First-principles data

When cubic FeCo(110) on monoclinic Pb2O3(100) is calculated with r2SCAN+rVV10 with HSE06 band edges (remark: this method failed a lab check: a barrier's change between two metals on one substrate), the electron barrier is 0.930 eV and the hole barrier is 1.06 eV.
When hexagonal NbN(10-11) on hexagonal BeO(10-10), coincidence cell 2 is calculated with r2SCAN+rVV10 with HSE06 band edges (remark: this method failed a lab check: a barrier's change between two metals on one substrate), the electron barrier is 4.70 eV and the hole barrier is 4.90 eV.
We ran r2SCAN+rVV10 with HSE06 band edges on Cmcm ZrSi2(010) on Fm-3m HfO2(111) (remark: this method failed a lab check: a barrier's change between two metals on one substrate) and found that its electron barrier is 1.54 eV and its hole barrier is 3.89 eV.
When cubic NbN(100) on monoclinic MgV2O6(201) is calculated with r2SCAN+rVV10 with HSE06 band edges (remark: this method failed a lab check: a barrier's change between two metals on one substrate), the electron barrier is 0.448 eV and the hole barrier is 3.53 eV.
When tetragonal MnPd(101) on orthorhombic MgB4(001) is calculated with r2SCAN+rVV10 with HSE06 band edges (remark: this method failed a lab check: a barrier's change between two metals on one substrate), the electron barrier is 0.868 eV and the hole barrier is -0.194 eV.
We ran r2SCAN+rVV10 with HSE06 band edges on P63/mmc Re(10-10) on P-1 Te3SeO8(001) (remark: this method failed a lab check: a barrier's change between two metals on one substrate) and found that its electron barrier is 3.02 eV and its hole barrier is 0.897 eV.
When hexagonal Zr(0001) on rhombohedral BaSnF6(01-12) is calculated with r2SCAN+rVV10 with HSE06 band edges (remark: this method failed a lab check: a barrier's change between two metals on one substrate), the electron barrier is 0.392 eV and the hole barrier is 7.36 eV.
When the interface between Cu(001) and K-ended cubic perovskite-structured KMgF3(001) is calculated with r2SCAN+rVV10 with HSE06 band edges, the electron barrier is 5.53 eV.
When hexagonal NbN(10-10) on monoclinic LaVO4(011) is calculated with r2SCAN+rVV10 with HSE06 band edges (remark: this method failed a lab check: a barrier's change between two metals on one substrate), the electron barrier is 2.00 eV and the hole barrier is 3.12 eV.
When P63/mmc Ti2AlC(0001) on Pnma YFeO3(110) is calculated with r2SCAN+rVV10 with HSE06 band edges (remark: this method failed a lab check: a barrier's change between two metals on one substrate), the electron barrier is 0.950 eV and the hole barrier is 2.68 eV.
We ran r2SCAN+rVV10 with HSE06 band edges on cubic Au(100) on tetragonal SnO(001) (remark: this method failed a lab check: a barrier's change between two metals on one substrate) and found that its electron barrier is -0.233 eV and its hole barrier is 0.475 eV.
We ran r2SCAN with HSE06 band edges on Ir on SiGe(110) and found that its electron barrier is 0.764 eV and its hole barrier is 0.270 eV.
We ran r2SCAN+rVV10 with HSE06 band edges on tetragonal TaO2(100) on cubic ZnAl2O4(111) (remark: this method failed a lab check: a barrier's change between two metals on one substrate) and found that its electron barrier is 2.14 eV and its hole barrier is 3.90 eV.
When monolayer α-In2Se3 (tetrahedral In down) on Td-WTe2 is calculated with r2SCAN+rVV10 with HSE06 band edges (remark: this method failed a lab check: a barrier's change between two contacts, against spectra), the electron barrier is 0.800 eV and the hole barrier is 0.738 eV.
When cubic TiN(100) on monoclinic MgGeO3(110) is calculated with r2SCAN+rVV10 with HSE06 band edges (remark: this method failed a lab check: a barrier's change between two metals on one substrate), the electron barrier is 0.0979 eV and the hole barrier is 4.49 eV.
We ran r2SCAN+rVV10 with HSE06 band edges on cubic NdZn(110) on cubic La2O3(110) (remark: this method failed a lab check: a barrier's change between two metals on one substrate; 4f levels left out) and found that its electron barrier is 0.675 eV and its hole barrier is 4.23 eV.
We ran r2SCAN+rVV10 with HSE06 band edges on hexagonal TaGe2(0001) on hexagonal KSnAs(10-10) (remark: this method failed a lab check: a barrier's change between two metals on one substrate) and found that its electron barrier is 0.754 eV and its hole barrier is 0.107 eV.
We ran r2SCAN+rVV10 with HSE06 band edges on Fm-3m Au(110) on F-43m BAs(110) (remark: this method failed a lab check: a barrier's change between two metals on one substrate) and found that its electron barrier is 1.37 eV and its hole barrier is 0.380 eV.
When Zr2Si on a Ge(110) substrate is calculated with r2SCAN with HSE06 band edges, the electron barrier is 0.562 eV and the hole barrier is 0.0905 eV.
We ran r2SCAN+rVV10 with HSE06 band edges on Fm-3m Ag(111) on Cmcm CsCuO(110) (remark: this method failed a lab check: a barrier's change between two metals on one substrate) and found that its electron barrier is 1.54 eV and its hole barrier is 0.650 eV.
We ran r2SCAN+rVV10 with HSE06 band edges on the interface between Pt(001) and TiO2-ended cubic perovskite-structured SrTiO3(001) and found that its electron barrier is 0.915 eV.
When YGe on a SiGe(001) substrate is calculated with r2SCAN with HSE06 band edges, the electron barrier is 0.621 eV and the hole barrier is 0.414 eV.
We ran r2SCAN+rVV10 with HSE06 band edges on Rh(001) on ZnTiO3(10−14) (ilmenite structure) and found that its electron barrier is 1.90 eV.
When cubic YH2(110) on monoclinic Cu2SnS3(010) is calculated with r2SCAN+rVV10 with HSE06 band edges (remark: this method failed a lab check: a barrier's change between two metals on one substrate), the electron barrier is 0.216 eV and the hole barrier is 0.387 eV.